1. Cs2NaFeF6 [Fm-3m]: optB88-vdW net spin moment 0.50 μB/atom
2. Y3Co6Sn5 [Immm]: DFT (PBE) net spin moment 0.00 μB/atom
3. MnPt2CoB2 [Cm]: DFT-LDA net spin moment 0.59 μB/atom
4. TiVO4 [P21/c], +1% biaxial strain in the (001) plane: r2SCAN meta-GGA net spin moment 0.17 μB/atom
5. FePtPdNi [Pmmm], uniaxial [001] strain of +2%: r2SCAN meta-GGA net spin moment 1.26 μB/atom
6. Mg3NiGe2O8 [P-3m1]: r2SCAN meta-GGA net spin moment 0.00 μB/atom
7. MnS2 [Fd-3m], -0.75% uniaxial strain along [111]: DFT (PBEsol) net spin moment 0.94 μB/atom
8. monoclinic tricobalt tetraselenide: WC net spin moment 0.01 μB/atom